First-principles data

- Mg at the Σ5 (310)[001] symmetric tilt grain boundary in fcc Cu, substituting for Cu 2.7 Å from the boundary plane, one solute atom per 0.81 nm²: r2SCAN (remark: this method missed its lab check) E$_{seg}$ vs. substitutional solute in bulk Cu (E$_{seg}$ < 0: segregation favored) -0.08 eV
- surface-fluorinated α-Al$_{2}$O$_{3}$(0001), 15.3 F nm⁻², ligand transfer F* + AlCl(CH3)2 → Cl* + AlF(CH3)2, which hands Cl to a top Al atom (originally bonded to 3 O and 3 F; already with 2 Cl in place of as many F), 1.37 nm² surface cell: ωB97M-V//r²SCAN+rVV10 (remark: not checked against measurements; a state may be metastable) ΔE (separated reactants → separated products, most stable surface structure found) 1.12 eV
- indium gallium zinc oxide (ZnInGaO$_{4}$) [R3m, no. 160], Sn substituting for Zn (Sn$_{Zn}$), ordered structure, +2 charge state, defect concentration 1×10²⁰ cm⁻³, electron-phonon scattering neglected: PBEsol (partly with r²SCAN force constants) + T-matrix and Boltzmann transport (remark: the same calculation in r2SCAN missed its lab check on dopants that give free carriers; the defect's scattering is probably a little low; the real, disordered material conducts heat much less well) κ$_{L}$ (⊥ c, 300 K) 22.0 W/m·K, lattice contribution to the thermal conductivity in the c direction at 300 K 17.0 W/m·K
- substitutional copper on an tantalum site in a-Ru$_{50}$Ta$_{50}$, mean of the per-site values: r2SCAN (remark: a learned potential made the glass) Bader effective charge of Cu, positive for electron loss -0.22 e, QTAIM atomic volume of Cu 13.2 Å³, on-site magnetic moment of Cu 0.0 μ_B, nearest-neighbour distance from Cu 2.60 Å
- AlH(CH$_{3}$)$_{2}$I* + ScI$_{2}$* → Al(CH$_{3}$)$_{2}$I* + ScHI$_{2}$* step on the (111) surface of Al$_{3}$Sc with mixed Al/Sc termination: optB88-vdW//rev-vdW-DF2 (remark: the same calculation in rev-vdW-DF2 missed its lab check; the barrier may be too low, as DFT didn't follow the whole path; a lower minimum lies just before the saddle; the top lies below the separated reactants or products) ΔE‡ from the separately adsorbed reactants -0.10 eV
- 4H-silicon carbide, F at an interstitial site (F$_{i}$), 4H polytype, charge -1, atom: F with 3 Si at 1.87 Å and 6 C at 2.26 to 2.29 Å, part of the defect: HSE06 ΔSCF on r²SCAN geometries (remark: such values missed their lab check, which had only other elements) F 1s core-level binding energy shift relative to substitutional F on the C site in charge state +1 -2.78 eV
- gaseous ZnMe(SH), name: methyl(sulfanyl)zinc: ωB97M-V//ωB97X-D3(BJ) S 3p character of the vertically ionized orbital 97 %, r$_{rms}$ (ionized orbital, vertical ionization) 1.4 Å
- (42-61) twin boundary in WC-type WC: r2SCAN (remark: a lower structure may exist) shortest C–C interatomic distance 2.63 Å, minimum C–W separation 1.99 Å, shortest W–W interatomic distance 2.62 Å
- gaseous RhI(CO)2, name: dicarbonyliodorhodium: ωB97M-V//ωB97X-D3(BJ) Rh 4d weight in the excess-electron MO of the relaxed anion 44 %, C 2s weight in the excess-electron MO of the relaxed anion 16 %, C 2p weight in the excess-electron MO of the relaxed anion 15 %, I 5p weight in the excess-electron MO of the relaxed anion 12 %, O 2p weight in the excess-electron MO of the relaxed anion 6 %, share of the attached electron's orbital in the relaxed anion not accounted for by the isolated atoms' occupied shells 7 %
- free-standing (011) slab of polar orthorhombic (Pca21) ZrO$_{2}$ with 8 cation layers, polar axis along c, under -1.5% biaxial strain, 1 OH⁻ adsorbed on the positive surface and 1 H⁺ on the negative surface per 37 Å² cell: r²SCAN+rVV10 (remark: not checked against measurements) surface energy γ (mean of both faces, relative to the equally strained crystal and free H2O at 0 K) 1.3 J/m², energy relative to the bulk monoclinic (P21/c) phase without strain and free H2O at 0 K 432.0 meV per cation, excess energy of the equally strained parent bulk over the zero-strain bulk monoclinic polymorph (P21/c) 52.6 meV per cation
- β-Si3N4(0001) with 6.0 NH2 and 6.0 NH per nm², etch step (*N)2(*NH)SiF + PF5(g) → (*N)2SiF2···*NH(PF4) (PF5 adding across the Si-N back bond (to *NH)), 1.50 nm² cell: r²SCAN+rVV10 (remark: not checked against measurements; other bonds change too) energy change on forming the product from the separated reactants 3.68 eV
- isolated Mo adatom on one pseudomorphic Mo layer grown on W(110): RPBE (remark: the same calculation in r2SCAN+rVV10 missed its lab check on metal adatoms; the added element's arrangement is assumed) adatom adsorption energy, E$_{ads}$ = E(slab+atom) − E(slab) − E(atom) -4.677 eV
- the gas-phase reaction AlH2(NEtMe) → AlH + HNEtMe: CCSD(T)//PBE0-D3(BJ) (remark: not checked against measurements) enthalpy of activation at 298 K (one step) 272.7 kJ/mol
- adsorbed AlHI$_{2}$ on Mo(110): r²SCAN+rVV10//rev-vdW-DF2 (remark: the same calculation in rev-vdW-DF2 missed its lab check on binding energies; a bond is so stretched that an adsorbate may be little more than its pieces; some starts fell apart, so it may be short-lived) free energy of adsorption with harmonic vibrational contributions at 200 °C and 10 Pa -3.25 eV, free energy of adsorption with harmonic vibrational contributions at 300 °C and 10 Pa -2.98 eV, free energy of adsorption with harmonic vibrational contributions at 400 °C and 10 Pa -2.72 eV
- anatase polymorph of TiO$_{2}$ with 2 Sc and 1 Mo incorporated substitutionally at Ti sites for every 8 formula units, minimum-energy configuration among those examined, at zero applied stress: HSE06 on r²SCAN+rVV10 geometries (remark: the same calculation in r2SCAN+rVV10 missed its lab check; these methods wrongly put other TiO2 phases below rutile) relative phase energy E − E(rutile) -43.5 meV per formula unit
- isolated neutral Mo–Mo diatomic system, zero of energy at infinitely separated atoms, lowest electronic state obtained: scalar-relativistic MP2 (remark: not checked against measurements) interatomic potential energy U(r) at r = 0.45 Å 3565.0 eV, interatomic potential energy U(r) at r = 0.5 Å 2564.7 eV, interatomic potential energy U(r) at r = 0.6 Å 1443.0 eV, interatomic potential energy U(r) at r = 0.7 Å 861.6 eV, interatomic potential energy U(r) at r = 0.8 Å 515.4 eV, interatomic potential energy U(r) at r = 0.9 Å 302.0 eV
- amorphous multicomponent oxide with In, Ga and Zn cations in a mole ratio of 1:1:2, In atom (neighbours O at 2.17, 2.24, 2.27, 2.31 and 2.37 Å; H at 1.76 Å; nearest metal In at 3.33 Å; 1.76 Å from the defect) at an O vacancy holding two H (charge 0; as two H on metals; the missing O was bonded to 2 In and 2 Zn; nearest metals Zn at 1.8 Å, In at 2.2 Å, In at 2.4 Å, Zn at 3.0 Å and Ga at 3.4 Å): r2SCAN (remark: such values missed their lab check, which had only other elements; a learned potential made the glass) ¹¹⁵In C_Q -346 MHz, η$_{Q}$ 0.39
- baddeleyite-type hafnium oxide, Ti at an interstitial site (Ti$_{i}$), charge +1, spin 1/2, about Ci symmetry, nucleus: Ti with 6 O at 2.02 to 2.52 Å and 2 Hf at 2.51 Å, part of the defect and with the most spin: PBEsol on HSE06 geometries (remark: transition-metal guests' couplings missed their lab check; much of the isotropic part may be the PAW potential's error; the orbital term is left out, and may be large) ⁴⁷Ti Fermi contact term a$_{iso}$ -2.34 MHz
- amorphous multicomponent oxide with In, Ga and Zn cations in a mole ratio of 5:1:6, In atom (bonded to 5 O at 2.04 to 2.24 Å), undefected host, quenched structure no. 3: HSE06 on r²SCAN geometries (remark: such values missed their lab check, which had only other elements; a learned potential made the glass) ¹¹⁵In C_Q -155 MHz
- isolated neutral Li–Co atom pair, lowest state identified, atoms colliding head-on, vs. initial relative kinetic energy: scalar-relativistic LDA (remark: not checked against measurements) apsis of the collision at 1000 eV 0.2596 Å, apsis of the collision at 3000 eV 0.151 Å
- bare Ru(0001), N atom (in C2H6NSi; bonded to 2 C and Si) of reacted SiH3(NMe2) (split into C2H6NSi (on Ru) and 3 × H (on Ru)), coverage 0.99 per nm²: PBEsol ΔSCF on r²SCAN+rVV10 geometries (remark: its lab check passed, but had no case like this; other products may be lower) N 1s BE (vs. E$_{F}$, one-point calibration to experiment) 398.52 eV
- nickel monosilicide (NiSi) [Pnma, no. 62], Si-rich by 0.2 at.%: r²SCAN + dilute-defect thermodynamics (remark: this method missed its lab check on diffusion in compounds; a lower path may exist) c-axis effective activation energy for diffusion mediated by Ni vacancies at 300 °C, E$_{f}$ + E$_{m}$ 2.67 eV, E$_{a}$ = E$_{f}$ + E$_{m}$ for diffusion along [001] mediated by Ni antisite-vacancy pairs at 300 °C, effective value 8.49 eV, E$_{a}$ = E$_{f}$ + E$_{m}$ for diffusion along [001] mediated by Si antisite-vacancy pairs at 300 °C, effective value 2.23 eV, effective E$_{a}$ of diffusion by the divacancy mechanism at 300 °C, c direction, sum of formation and migration energies 3.51 eV
- cluster of 5 Pt atoms on the clean (100) surface of distorted cubic TaN, unreacted on the surface: r²SCAN+rVV10 (remark: this method missed its lab check; the slab's magnetism may be an artefact; a soft, vacancy-free slab, unlike the real crystal) energy of the heaped or upright form less the flat-lying form 1.47 eV
- an extra Al atom in hydrogenated amorphous silicon, with 10% H, Fermi level at mid-gap: DD-PBE0 on r²SCAN geometries (remark: not checked against measurements; a learned potential made the glass; the cell was lower at charge 0, which isn't counted) most stable charge state 1 e
- α-cristobalite SiO$_{2}$(101) surface with 4.9 single silanol groups per nm², C atom (bonded to H, O and 2 C; one of 3 alike) of intact adsorbed Al(OiPr)3, areal coverage of 0.61 per square nanometer: r²SCAN on r²SCAN+rVV10 geometries Bader atomic charge q(C) in the electronic ground state 0.62 e, Bader charge on core-ionised C, counting the hole's positive charge -0.53 e, ΔN$_{Bader}$ of the adsorbate (core-hole state minus ground state, overestimates charge transfer) 0.05, highest minus lowest initial-state C 1s core-level shift (CLS) among like atoms 0.20 eV
- the gas-phase dissociation WOF → WF + O: r²SCAN-D4//ωB97X-D3(BJ) (remark: not checked against measurements) ΔE$_{diss}$(0 K) 7.83 eV
- clean C54-TiSi$_{2}$(001) relative to a-SiO$_{2}$ with a surface coverage of 4.1 OH nm⁻², initial uptake of tricarbonyl(trimethylenemethane)ruthenium after the inhibitor trimethoxy(propyl)silane (100 Pa; a layer with a one-molecule gap in each cell wherever it stays), precursor pressure of 10 Pa: transition-state theory on optB88-vdW//r²SCAN+rVV10 (no better than guessing on published processes) (remark: r2SCAN+rVV10 missed its lab check on sticking probabilities; first steps on ideal surfaces, not a film's selectivity; one patch of a glass that a learned potential made; the limits are for a further step that takes 1 s or no time; the reference surface relaxed to a lower form; the slab has a lower form; this approach missed its lab check on selectivity; uptake on TiSi2(001) is rough) lower end of the estimated range of log10 of the TiSi$_{2}$(001) versus SiO$_{2}$ uptake-rate ratio at 250 °C 9.5, lower end of the estimated range of log10 of the TiSi$_{2}$(001) versus SiO$_{2}$ uptake-rate ratio at 350 °C 8.8, upper-bound log10 uptake-rate ratio TiSi$_{2}$(001)/SiO$_{2}$ at 250 °C 13.6, upper-bound log10 uptake-rate ratio TiSi$_{2}$(001)/SiO$_{2}$ at 350 °C 12.3
- gas-phase dissociative electron attachment e⁻ + AlMe2(NEt2) → AlMe(NEt2) + CH3⁻: ωB97M-V//ωB97X-D3(BJ) (remark: not checked against measurements) 0 K thermochemical threshold energy 3.65 eV
- reaction of the F⁻ anion with the silicon nitride model compound Si(NHSiH$_{3}$)$_{2}$F-NHSiH$_{3}$ to break the Si–N bond under aqueous conditions, associative pathway, 3 additional explicit waters, etchant concentration 1 mol/L: r²SCAN-D4/SMD//B3LYP-D4 (remark: this method missed its lab check; the change with temperature is unreliable; ωB97M-V's Si-N barriers are far below those from measured etch rates) log10 of the Eyring rate constant per bond (s⁻¹) at 80 °C and 1 M etchant 0.3
- fluorinated (010)-oriented beta-phase Ga$_{2}$O$_{3}$, fluorine areal density 11.6×10¹⁴ cm⁻², reaction Ga* + 3 F* + CO(g) → Ga vacancy + GaF3(CO)(g) at a top Ga atom (originally bonded to 3 F and 2 O), 1.37 nm² surface cell: ωB97M-V//r²SCAN+rVV10 (remark: not checked against measurements; the surface is metastable, as it has a lower form) overall reaction energy, normalized per atom removed 4.40 eV
- gaseous Co(CO)(NO), name: carbonyl(nitrosyl)cobalt: PBE0-D3(BJ)//ωB97X-D3(BJ) (remark: not a one-electron transition, so may not be a spectrum's first strong band) vertical ionization energy 7.66 eV
- bare RuAl(110), Si atom (bonded to C and 3 Cl) of intact adsorbed SiMeCl3, coverage 1.00 per nm²: r²SCAN ΔSCF on r²SCAN+rVV10 geometries (remark: its lab check passed, but had no case like this; at best metastable, as a reacted form is lower) Si 2p3/2 BE (vs. E$_{F}$, one-point calibration to experiment) 102.98 eV